RuV2Te6 (space group C2/c), Ru-99 Moessbauer spectrometry; r2SCAN+rVV10; ruthenium isomer shift referenced to metallic ruthenium: -0.62 mm/s; Ru quadrupole coupling constant: 0.43 mm/s; principal EFG component Vzz at the Ru site: 5.52 ×10²¹ V/m²; Ru quadrupolar asymmetry parameter ηQ: 0.83
ordered K0.5Li0.5RuO4 (space group C2/m), Ru-99 Moessbauer spectrometry; r2SCAN; ruthenium isomer shift referenced to metallic ruthenium: 0.76 mm/s; Ru quadrupole coupling constant: -0.36 mm/s; principal EFG component Vzz at the Ru site: -4.67 ×10²¹ V/m²; Ru quadrupolar asymmetry parameter ηQ: 0.02